the gas-phase dissociation AlMe2Ph⁺ → AlMePh⁺ + CH3 by ωB97M-V//ωB97X-D3(BJ) (remark: not checked against measurements) => dissociation energy at 0 K 1.01 eV
ZrO₂ (polar orthorhombic, Pca2_1) with Al on 6.25% of cation sites and O-site vacancies of which 1.56% of O sites are compensating and 1.56% uncompensated, stress-free, one quasi-random Zr30Al2O62 cell by DFT (r2SCAN) (remark: not checked against measurements) => calculated band gap (counting any defect levels) 1.53 eV
adsorbate-free W(110), surface W atom (bonded to 10 W, and to O of the adsorbate; 0.1 Å above the adsorbate-free surface's top heavy atom; one of 6 alike) beside intact adsorbed RuO4, coverage 0.88 per nm² by RPBE ΔSCF on r2SCAN+rVV10 geometries (remark: its lab check passed, but had no case like this; partly dissociated, with a bond stretched by over 18%; at best metastable, as a reacted form is lower) => core-level W 4f7/2 binding energy (from the Fermi level, calibrated to one measured line) 31.39 eV, core-level W 4f7/2 binding-energy shift (relative to the substrate's own line) 0.00 eV
wurtzite aluminum nitride [No. 186], Ruᵢ defect by hybrid DFT (HSE06) (remark: a lower state may be missing; less sure for a partly filled d or f shell; the host's gap may be too narrow; this method missed its lab check) => transition level above valence band (0/-1) 4.23 eV, transition level below conduction band (0/-1) 1.37 eV
wurtzite Ga0.75Sc0.25N with Gd on 12.5% of the cation sites, stress-free, one quasi-random Ga30Sc12Gd6N48 cell, lowest unconstrained path found for polarization reversal in 48 formula units by HSE06 on r2SCAN+rVV10 geometries (remark: not checked against measurements) => switching barrier 63.1 meV per formula unit
Au₃Rb₂ [No. 71], r2SCAN structure, axes a < b < c by LAK + Boltzmann transport with a constant mean free path (remark: the same calculation in r2SCAN missed its lab check; so anisotropic that a polycrystal's value can lie far from the mean) => apparent carrier density from the size of the mean Hall coefficient at 295 K 1.44 ×10²² cm⁻³, Hall mobility at 295 K per nm of mean free path 1.40 cm²/(V s)
NH3 adsorbed on bare diamond(100), with symmetric dimers (2×1), coverage 0.99 per nm², intact by r2SCAN+rVV10 => shortest bond from adsorbate N to surface C 1.51 Å, largest change in N-H bond length on adsorption 0.023 Å
decomposition of surface-bound C₂H₆ to 2 surface-bound CH₃ fragments on silicon/titanium-terminated Ti₅Si₃(0001) by harmonic transition-state theory on rev-vdW-DF2 (remark: this method missed its lab check on barriers; the program warned about an electronic state) => log10 of the forward rate constant in s⁻¹ (200 °C) -3.7, log10 of the forward rate constant in s⁻¹ (300 °C) -0.8, log10 of the forward rate constant in s⁻¹ (400 °C) 1.2, log10 of the backward rate constant in s⁻¹ (300 °C, per site at unit coverages) -16.4, log10 of the reaction probability per collision from the gas (300 °C) -12.8
surface-hydroxylated m-HfO₂(1̄11) (2.3 OH_t and 2.3 OH_br per nm²), Hf atom (in C9H17HfN2O3; bonded to 2 N and 5 C, and to 2 O of the surface) of the adsorbed product of the step O-Hf(C5H5)(NMe2)2* + O3 → O-Hf(C5H5)(NMe2)(NMeCH2-OOOH)* (earlier: HfCp(NMe2)3 binds at O-H and loses NMe2 as HNMe2), coverage 0.76 per nm² by HSE06 ΔSCF on r2SCAN+rVV10 geometries (remark: its lab check passed, but had no case like this; the product may have lower forms; less sure for a transition metal in a compound) => core-level Hf 4f7/2 binding-energy shift (relative to the substrate's own line) -0.14 eV
abstraction reaction SiHCl₃ + O → SiCl₃ + OH in the gas phase by transition-state theory with Eckart tunneling on ωB97M-V//ωB97X-D3(BJ) => log10 of the rate constant in cm³ molecule⁻¹ s⁻¹ (100 °C, high-pressure limit) -12.4, log10 of the rate constant in cm³ molecule⁻¹ s⁻¹ (200 °C, high-pressure limit) -12.2, log10 of the rate constant in cm³ molecule⁻¹ s⁻¹ (300 °C, high-pressure limit) -12.0, log10 of the rate constant in cm³ molecule⁻¹ s⁻¹ (400 °C, high-pressure limit) -11.9
aqueous cleavage of the Si-N bond of SiF2-NH in the ring SiF2NH(SiH2NH)2 (a cluster model of silicon nitride) by HF with H3O⁺, 3 further explicit waters, etchant at 1 mol/L, its parts already together, associative path by ωB97M-V/SMD//B3LYP-D4 (remark: this method missed its lab check) => Gibbs energy of the reactant complex relative to the separated reactants (25 °C) 29.2 kJ/mol, Gibbs energy of the first intermediate relative to the separated reactants (adduct, 25 °C) 6.6 kJ/mol, Gibbs energy of the second transition state relative to the separated reactants (2 H transfers, 25 °C) 22.0 kJ/mol, Gibbs energy of the second intermediate relative to the separated reactants (adduct, 25 °C) -16.1 kJ/mol, Gibbs energy of the third transition state relative to the separated reactants (Si-N breaks, 25 °C) -8.1 kJ/mol, Gibbs energy of the product complex relative to the separated reactants (25 °C) -88.2 kJ/mol
gas-phase reaction Pt(acac)2 → Pt(CH3C(O)CHCO)(acac) + CH3, acac: acetylacetonate by optB88-vdW//PBE0-D3(BJ) (remark: not checked against measurements) => reaction enthalpy at 298 K 295.3 kJ/mol